| crystal | symmetry | system | method | calculated band gap [eV] | experiment |
|---|---|---|---|---|---|
| LiGaS2 | Pna21 | on the r2SCAN structure | r2SCANh | 4.29 | band gap 4.15 eV |
| Cu2ZnSnS4 | I-4 | on the r2SCAN structure | B3LYP | 1.57 | - |
| magnesium gallium sulfide (MgGa2S4) | #15 | - | r²SCAN | 2.65 | - |
| chalcopyrite CuTlSe2 | - | geometry optimized with r2SCAN | LAK | 0.00 | - |
| CdI2-type vanadous chloride | #164 | - | r²SCAN | 2.50 | - |
| K3B6O10Br | R3m | on the r2SCAN structure | PBE0 | 7.39 | - |
| lawsonite (CaAl2Si2O7(OH)2·H2O) | #63 | - | B3LYP | 7.41 | - |
| rock-salt sodium fluoride | - | geometry optimized with r2SCAN | B3LYP | 8.85 | band gap 11.6 eV (NaCl structure) |